Formula & Case & Method & Highest ν_harm [cm⁻¹] \\
\hline
[WF2(OH)4]²⁻(aq) & octahedral structure, 2S + 1 = 3 & B3LYP-D4/C-PCM with no outer waters & 3787 \\